Simulation summary

According to r²SCAN0+SOC, Ba1 Bi1 O6 P1 (space group P312) has a volume of 14.3 Å³ per atom. According to DFT-r2SCAN, Hf1 Ni2 Si2 (space group I4/mmm) has a volume of 13.3 Å³ per atom. At the HSE06+D3(BJ) level, ZrMoS4 (space group Pm) shows a volume of 18.5 Å³ per atom. At the vdW-DF3-opt1 level, HfTiTe6 (space group Pm) shows a volume of 27.5 Å³ per atom. At the DFT-HSE06 level, Cr1 Ir1 Ni1 Pt1 (space group Pmmm) (remark: doubtful) shows a volume of 13.7 Å³ per atom. At the DFT-HSE06 level, ordered Nb₀.₂₅Ta₀.₇₅ (space group Immm) (P = 8 GPa) shows a volume of 17.4 Å³ per atom. According to DFT-PBEsol, Ag2 Mg1 S3 Se1 Sn1 (space group Cm) has a volume of 24.0 Å³ per atom. According to DFT-PBEsol, Ag3 C6 Co1 N6 (space group P3̄1m) has a volume of 17.8 Å³ per atom.